crystal	symmetry	theory	remark	ΔE_mix vs. Fm-3m SnAs and Fm-3m SnSb [meV atom⁻¹]
ordered SnSb0.75As0.25	Pm-3m	PET-OMAD-S (machine-learned potential)	doubtful: the cell and its end members may not have kept one structure	32.49